Calculated properties

crystal  symmetry  method  E_onset (direct absorption, α = 1/μm) [eV]  computed absorption edge offset above E_g [eV]  E_onset (direct absorption, α = 10/μm) [eV]  direct optical absorption coefficient α at λ = 589 nm [per μm]  theoretical maximum power conversion efficiency of a 0.5 μm thick solar cell from direct absorption [%]
α-GaO(OH)  Pnma  r²SCAN shifted to the HSE06 gap  5.57  0.11  6.28  0.00  0.0
BiCoO(AsO4)  P-1  r²SCAN+U shifted to the HSE06 gap  4.19  0.16  4.80  0.00  0.0
NaCoPaO4  Imma  r²SCAN+U shifted to the HSE06 gap  4.56  0.14  4.98  0.00  0.0
C9H10N4O  P-1  r²SCAN+rVV10 shifted to the HSE06 gap  4.56  0.08  4.63  0.00  0.0
BaCu2(AsO4)2  P21/c  r²SCAN shifted to the HSE06 gap  4.15  0.03  4.22  0.00  0.0
KYbO2  P63/mmc  r²SCAN shifted to the HSE06 gap  5.14  0.41  5.19  0.00  0.0
C17H15N3S2  P-1  r²SCAN+rVV10 shifted to the HSE06 gap  3.78  0.01  3.87  0.00  0.3
Rb3Hg2ZnF9  P-3m1  r²SCAN shifted to the HSE06 gap  5.11  1.95  5.61  0.00  0.2
C10H11CrNO2  P21/m  r²SCAN+rVV10 shifted to the HSE06 gap  4.23  0.09  4.82  0.00  0.0
C10H22Cl2N2O4  P-1  r²SCAN+rVV10 shifted to the HSE06 gap  6.66  0.03  6.96  0.00  0.0
NaSrPaO4  Imma  r²SCAN shifted to the HSE06 gap  5.68  0.50  6.04  0.00  0.0
Hf2ON2  P1  r²SCAN shifted to the HSE06 gap  3.73  0.53  4.28  0.00  0.8